DFT results

ZnGaAl (space group P3m1) | r²SCAN | net magnetization: 0.00 Bohr magnetons per atom
Ac2MgCd3Al4 (space group P-4m2) | GGA-PBEsol | net magnetization: 0.00 Bohr magnetons per atom
AgVO3 (space group R3c) | r2SCAN+U | net magnetization: 0.00 Bohr magnetons per atom
LaCuTe2 (space group I-42d) | r²SCAN | net magnetization: 0.00 Bohr magnetons per atom
LiYCd2Te4 (space group P3m1) | r2SCAN+rVV10 | net magnetization: 0.00 Bohr magnetons per atom
BaGa4Te7 (space group Pmn2_1) | r²SCAN | net magnetization: 0.00 Bohr magnetons per atom
ThAu2Sn (space group P63/mmc) | r²SCAN | net magnetization: 0.00 Bohr magnetons per atom
In4C6Te5 (space group P3) | r2SCAN+rVV10 | net magnetization: 0.00 Bohr magnetons per atom
PdPtBe4B4 (space group Pmmm) | r²SCAN | net magnetization: 0.00 Bohr magnetons per atom
ZrSn2Se4 (space group Pbam) | r2SCAN+rVV10 | net magnetization: 0.00 Bohr magnetons per atom
TaFeCo4 (space group P4/mmm) | r²SCAN (remark: the magnetic order is undecided) | net magnetization: 1.67 Bohr magnetons per atom
Cd7SiAs6 (space group P2_13) | r2SCAN+rVV10 | net magnetization: 0.00 Bohr magnetons per atom